Q: What does r2SCAN+rVV10 give for TiSn2S4 in No. 55?
A: The average volume per atom is 24.7 A^3/atom.

Task: estimate the r2SCAN+rVV10 result for RbYbI3 in No. 62.
Answer: average volume per atom 40.3 A^3/atom

Task: estimate the r2SCAN meta-GGA result for LiEuOs4P4 in No. 123.
Answer: site magnetic moment (max.) 6.83 μB, magnetic polarization J 0.51 T, spin polarization ratio at the Fermi energy (absolute value) 14 % and energy of the lowest non-ferromagnetic order relative to the ferromagnetic state 0.0 meV per magnetic atom

Task: estimate the r2SCAN meta-GGA result for Cs2HgF2 in No. 129.
Answer: ΔH_f -2.24 eV atom⁻¹

Q: What does r2SCAN+rVV10 give for Hg2S in No. 63?
A: The ΔH_f is -0.10 eV atom⁻¹.

Q: What does r2SCAN+rVV10 give for TlHgBr3 in No. 63?
A: The ρ is 7.13 g/cm3, the energy relative to competing phases is 13 meV/atom and the cohesive energy E_c is 2.22 eV atom⁻¹.

Task: estimate the HSE06 hybrid DFT result for LaHfF7 in P21/m.
Answer: calculated band-gap energy 9.20 eV

Q: What does r2SCAN+U+V (U and V by linear response) give for NiMnCl4 in No. 43 (element: Ni)?
A: The largest magnetic moment on any atom calculated with r2SCAN+U+V is 4.53 μB.

Q: What does r2SCAN+rVV10 give for Cs2Sc5SbS10 in No. 6?
A: The ΔH_f is -1.90 eV atom⁻¹.

Task: estimate the r2SCAN+U result for trirutile NiSb2O6.
Answer: magnetization M 0.00 μ_B/atom

As measured, Cu2SnS3 (cubic, F-43m) has a density of 4.69 g/cm³ (X-ray density).
Task: estimate the r2SCAN+rVV10 result for Cu2SnS3 in No. 21.
Answer: ρ 4.80 g/cm3, energy relative to competing phases 26 meV/atom and cohesive energy E_c 3.91 eV atom⁻¹

Q: What does DFT (PBE) give for Gd6Mg2Zn in No. 71?
A: The ΔH_f is -0.10 eV atom⁻¹.